crystal	symmetry	functional	relative energy vs. the Pma2 polymorph [meV per atom]
orthorhombic copper bismuth oxide (CuBiO2)	Immm	SevenNet-0 (machine-learned potential)	-142.8